DFT results

At the RPBE level, the (100) surface of TiN shows a DFT (RPBE) adsorption energy for H* of 0.40 eV, a DFT (RPBE) adsorption energy for N* of 1.32 eV and a RPBE adsorption energy of H relative to that of N of -0.92 eV.

According to r²SCAN+rVV10, orthorhombic HfTa2C3 (Immm, no. 71) has a volume per atom of 11.4 Å³ per atom.

According to r²SCANh, orthorhombic CrSn7O16 (Immm, no. 71) has a volume per atom of 11.6 Å³ per atom.

At the DFT (r2SCAN) level, tetragonal La2MoO5 (P4/m, no. 83) shows a K0 of 140 GPa.

According to r²SCAN+U (on a learned potential's structures, which DFT didn't relax again where its forces were small, with any size correction from that potential's own relaxations), wolframite-type FeWO4 (remark: here with no correction for the supercell's size) has an activation energy for oxygen migration by the vacancy mechanism along the most favourable path of 0.90 eV.

According to DFT (r2SCAN), a neutral missing Hf atom in tetragonal Hf2RhIn (P4/mmm, no. 123) has a vacancy-induced change in total magnetic moment of -3.04 μ_B.

At the r²SCAN+rVV10 level, orthorhombic Ca3PbS4 (Pmmm, no. 47) shows a net magnetic moment μ of 0.00 μB per atom.

According to DFT (r2SCAN), the (0001) surface of Ba2PtZn (P63/mmc) has a non-dissociative N2 adsorption energy with the r2SCAN functional of -0.45 eV.

At the DD-RSH-CAM with spin-orbit coupling level, orthorhombic BaB2Se6 (Cmce, no. 64) shows a theoretical band-gap energy of 3.20 eV.

According to hybrid DFT (HSE06), Lu2ZrO5 (P-1) has a theoretical band-gap energy of 5.11 eV.

According to the study of doping limits (r²SCAN, against HSE06's band edges), monoclinic SnMo2O8 (P2/c, no. 13) has an n-type dopability limit below the conduction-band minimum (CBM) of 0.12 eV and a p-type doping limit above the VBM of 2.15 eV.

At the DFT (r2SCAN) level, the (121) surface of tetragonal Ag2CuPSe4 (I-4, no. 82) (remark: may be polar) shows a surface energy of 0.33 J m-2.